- LiAc3V2O9 in #5: r²SCAN+U electron density of states mass 4.9 m_e, effective density of conduction states at 300 K 2.7e+20 per cm³, distance to the next conduction band of its spin 0.33 eV, hole mass 6.2 m_e, hole density of states mass 4.9 m_e, effective density of valence states at 300 K 2.7e+20 per cm³
- TlMnSbS3 in #11: r²SCAN+rVV10 electron density of states mass 1.5 m_e, effective density of conduction states at 300 K 4.7e+19 per cm³, distance to the next conduction band of its spin 0.12 eV, hole mass 1.3 m_e, hole density of states mass 2.4 m_e, effective density of valence states at 300 K 9.3e+19 per cm³
- Ba2CrO3F in #129: r²SCAN+U electron density of states mass 8.5 m_e, effective density of conduction states at 300 K 6.2e+20 per cm³, distance to the next conduction band of its spin 0.00 eV, hole mass 3.4 m_e, hole density of states mass 5.8 m_e, effective density of valence states at 300 K 3.5e+20 per cm³
- CsMoO2Cl3 in #74: r²SCAN+rVV10 electron density of states mass 5.5 m_e, effective density of conduction states at 300 K 3.2e+20 per cm³, distance to the next conduction band 0.05 eV, hole mass 1.5 m_e, hole density of states mass 7.5 m_e, effective density of valence states at 300 K 5.2e+20 per cm³
- CsK2OsO4 in #119: r2SCAN electron density of states mass 7.7 m_e, effective density of conduction states at 300 K 5.4e+20 per cm³, distance to the next conduction band of its spin 0.21 eV, hole mass 37 m_e, hole density of states mass 21 m_e, effective density of valence states at 300 K 2.5e+21 per cm³
- Rb2K2BeP2 in R-3m: r²SCAN+rVV10 electron density of states mass 0.32 m_e, effective density of conduction states at 300 K 4.6e+18 per cm³, distance to the next conduction band 1.66 eV, hole mass 2.7 m_e, hole density of states mass 5.9 m_e, effective density of valence states at 300 K 3.6e+20 per cm³
- NaPb2ScCl8 in #10: r²SCAN+rVV10 electron density of states mass 2.4 m_e, effective density of conduction states at 300 K 9.3e+19 per cm³, distance to the next conduction band 0.12 eV, hole mass 1.4 m_e, hole density of states mass 1.9 m_e, effective density of valence states at 300 K 6.7e+19 per cm³
- CaAsP in Cc: r2SCAN electron density of states mass 1.8 m_e, effective density of conduction states at 300 K 5.8e+19 per cm³, distance to the next conduction band 0.28 eV, hole mass 0.50 m_e, hole density of states mass 1.3 m_e, effective density of valence states at 300 K 3.6e+19 per cm³
- Sr2ZrTiO6 in #87: r2SCAN electron density of states mass 2.7 m_e, effective density of conduction states at 300 K 1.1e+20 per cm³, distance to the next conduction band 0.00 eV, hole mass 2.1 m_e, hole density of states mass 7.9 m_e, effective density of valence states at 300 K 5.5e+20 per cm³
- Rb2ZnSeS in #11: r²SCAN+rVV10 electron density of states mass 0.31 m_e, effective density of conduction states at 300 K 4.2e+18 per cm³, distance to the next conduction band 0.79 eV, hole mass 1.2 m_e, hole density of states mass 3.6 m_e, effective density of valence states at 300 K 1.7e+20 per cm³
- SnRuIrO6 in #102: r2SCAN electron density of states mass 6.2 m_e, effective density of conduction states at 300 K 3.9e+20 per cm³, distance to the next conduction band of its spin 0.00 eV, distance to the conduction bottom of the other spin 0.06 eV, hole mass 2.2 m_e, hole density of states mass 3.7 m_e
- Y4Ti3O12 in #2: r2SCAN electron density of states mass 11 m_e, effective density of conduction states at 300 K 8.8e+20 per cm³, distance to the next conduction band 0.05 eV, hole mass 4.7 m_e, hole density of states mass 5.3 m_e, effective density of valence states at 300 K 3e+20 per cm³
- CoIrSb6 in #12: r2SCAN electron density of states mass 0.18 m_e, effective density of conduction states at 300 K 1.9e+18 per cm³, distance to the next conduction band 0.02 eV, hole mass 0.079 m_e, hole density of states mass 0.065 m_e, effective density of valence states at 300 K 4.2e+17 per cm³
- Ra2PtThO6 in #225: r2SCAN electron density of states mass 4.1 m_e, effective density of conduction states at 300 K 2.1e+20 per cm³, distance to the next conduction band 0.00 eV, hole mass 2.5 m_e, hole density of states mass 11 m_e, effective density of valence states at 300 K 8.8e+20 per cm³
- C11H15ClN4O2 in P-1: r²SCAN+rVV10 electron density of states mass 5.7 m_e, effective density of conduction states at 300 K 3.4e+20 per cm³, distance to the next conduction band 0.15 eV, hole mass 5.4 m_e, hole density of states mass 4.8 m_e, effective density of valence states at 300 K 2.6e+20 per cm³
- Tl2MnZr2S6 in #12: r²SCAN+rVV10 electron density of states mass 3.1 m_e, effective density of conduction states at 300 K 1.3e+20 per cm³, distance to the next conduction band of its spin 0.02 eV, hole mass 1.4 m_e, hole density of states mass 3.1 m_e, effective density of valence states at 300 K 1.4e+20 per cm³